{"compound": "monoclinic Rb3ErAc2Se6", "space_group": "C2/m", "method": "r²SCAN+rVV10", "remark": "4f levels left out", "calculated band gap E_g [eV]": 2.65}
{"compound": "tetragonal Ba2SrCu3O6", "space_group": "P4/mmm", "method": "HSE06", "calculated band gap E_g [eV]": 0.00}
{"compound": "Ba3Mn2WO9", "space_group": "P-3m1", "method": "r²SCAN+U", "calculated band gap E_g [eV]": 0.00}
{"compound": "trigonal Mn2I3Br", "space_group": "P3m1", "method": "HSE06", "calculated band gap E_g [eV]": 3.12}
{"compound": "rhombohedral Ag6PbF12", "space_group": "R-3", "method": "HSE06", "calculated band gap E_g [eV]": 0.00}
{"compound": "RhCu7", "space_group": "Fm-3m", "method": "r²SCAN", "calculated band gap E_g [eV]": 0.00}
{"compound": "InSnVBr6", "space_group": "P312", "method": "HSE06", "calculated band gap E_g [eV]": 0.43}
{"compound": "tetragonal vanadium phosphide", "space_group": "I41md", "method": "r²SCAN", "calculated band gap E_g [eV]": 0.00}
{"compound": "monoclinic BaCeBS4", "space_group": "P21/m", "method": "HSE06", "calculated band gap E_g [eV]": 2.99}
{"compound": "hexagonal NaLi2Ru6O12", "space_group": "P-6", "method": "HSE06", "calculated band gap E_g [eV]": 0.00}
{"compound": "rhombohedral Ti5Fe4Sb4", "space_group": "R3m", "method": "r²SCAN", "calculated band gap E_g [eV]": 0.00}
{"compound": "monoclinic RbCuCrTeSeS", "space_group": "P21/m", "method": "HSE06", "calculated band gap E_g [eV]": 0.00}